Calculated properties

HfCp(NMe2)3 adsorbed on bare AlN(10-10), non-dissociative adsorption, θ = 0.59 nm⁻² by ωB97M-V//r²SCAN+rVV10 (remark: not checked against measurements; partly dissociated, with a bond stretched by over 18%; at best metastable, as a reacted form is lower in r2SCAN+rVV10) -> Ead (negative values indicate attraction to the surface) -4.39 eV
monoclinic ZnGaInO4 (P2/m), tin–fluorine complex (Sn(Ga)–F(i)), Ga and Zn ordered in rows, charge +1, spin 1/2, about Cs symmetry, nucleus: O with 1 Ga at 1.90 Å and 2 Zn at 1.99 Å, 2.22 Å from the atom with the most spin by DD-PBE0 on HSE06 geometries -> ¹⁷O hyperfine coupling (Axx + Ayy + Azz)/3 -65.0 MHz, A_dip(¹⁷O) (A∥ = A_iso + 2A_dip) -72.0 MHz, ¹⁷O quadrupolar coupling constant CQ -5.74 MHz, N↑ − N↓ in the atom's Voronoi cell 0.434 electrons
Al at the Σ3(110) twist GB in bcc Mo, occupying Mo lattice sites, 4.75 solutes per nm² by r²SCAN + Landauer transport (remark: this method missed its lab check on pure metals' clean boundaries; the solute hardly binds there; the solute's site lies off the boundary plane; may not be converged) -> change in specific resistance relative to the clean grain boundary 0.384 fΩ m², RA product 1.14 fΩ m², average electron reflection coefficient 57.0 %, Landauer–Büttiker conductance per unit area 0.4980 ×10¹⁵ S/m²
amorphous HfO2 with 6.7 OH per nm², reaction MoCl5 → MoCl4* + Cl* at a full inhibitor layer of acetic acid (bound by AcOH + OH* → C2H3O2* + H2O; 6.7 per nm²), less one molecule per cell,, 1.19 nm² cell by r²SCAN+rVV10 (remark: an unconfirmed saddle; one patch of a glass that a learned potential made) -> Bader charge on the reacting O atom in the transition state -1.24 e, Bader charge on the reacting Hf atom in the transition state 2.71 e, Bader charge on the reacting Mo atom in the transition state 2.22 e, Bader charge on the reacting Cl atom in the transition state -0.51 e